Calculated properties

Q: What does harmonic transition-state theory on RPBE//rev-vdW-DF2 give for the reaction SiH3N(CH3)2* → N(CH3)2* + SiH3* on Si-terminated CoSi2(111) precovered with 3.4 (EtCp) per nm² (A = 1.49 nm²) (remark: the layer has a lower arrangement that the search missed; may be too fast, as any rise to the separated fragments isn't counted; the reactant is unbound in this method, so this means little)?
A: The log10(k_1/s⁻¹), forward step, T = 200 °C is -19.3, the log10(k_1/s⁻¹), forward step, T = 300 °C is -14.3 and the log10(k_1/s⁻¹), forward step, T = 400 °C is -10.7.

Task: estimate the harmonic transition-state theory on rev-vdW-DF2 result for the reaction HCOOH* → HCO* + OH* on Rh(211) precovered with 2.8 CH2CHCH2 per nm² (1.07 nm² cell) (remark: this method missed its lab check on clean surfaces' barriers; the layer rearranges into a higher form than its reference, and a lower one may exist).
Answer: log10(k_1/s⁻¹), forward step, T = 200 °C 6.7, log10(k_1/s⁻¹), forward step, T = 300 °C 7.6 and log10(k_1/s⁻¹), forward step, T = 400 °C 8.3

Task: estimate the harmonic transition-state theory on rev-vdW-DF2 result for the reaction SiF2I2* → SiFI2* + F* on Mo/Si-terminated tetragonal MoSi2(110) (remark: this method missed its lab check on barriers; the barrier may be too low, as DFT didn't follow the whole path).
Answer: log10(k_1/s⁻¹), forward step, T = 200 °C 4.6, log10(k_1/s⁻¹), forward step, T = 300 °C 6.0, log10(k_1/s⁻¹), forward step, T = 400 °C 7.0, log10(k_rev/s⁻¹) at 300 °C, per site at unit coverages 2.3 and common logarithm of the reaction probability per molecule striking the surface from the gas at 300 °C 0.0

Task: estimate the harmonic transition-state theory on RPBE//rev-vdW-DF2 result for the reaction Sc(N(CH3)2)* → Sc* + N(CH3)2* on Sc/Si-terminated ScSi(010) (axes c < a < b) (remark: only an estimate, as no saddle converged).
Answer: log10(k_1/s⁻¹), forward step, T = 200 °C 0.5, log10(k_1/s⁻¹), forward step, T = 300 °C 2.5, log10(k_1/s⁻¹), forward step, T = 400 °C 3.9 and log10(k_rev/s⁻¹) at 300 °C, per site at unit coverages 9.6